Q: What does HSE06-D3(BJ)//r2SCAN+rVV10 with a ωB97M-V cluster correction give for the etch step (*O)SiF3 + HF(g) + H2O(g) → *OH + H2O(g) + SiF4(g) (HF breaking the last Si-O back bond, with H2O as the proton's relay; once the site has reacted with 2 HF) on amorphous SiO2 surface with 1.4 free OH/nm² (Si site with initial Si-F bond lengths of 1.56, 1.57 and 1.58 Å and Si-O of 1.59 Å, cleavage of the 1.59 Å bond, 1.45 nm² surface cell) (remark: not checked against measurements; a lower adsorbed state, with the proton already passed, may exist; one patch of a glass that a learned potential made; one site of one small amorphous model; the surface is metastable, as it has a lower form)?
A: The E(slab with both reactants co-adsorbed) − E(slab) − ΣE(isolated molecules) is -1.63 eV.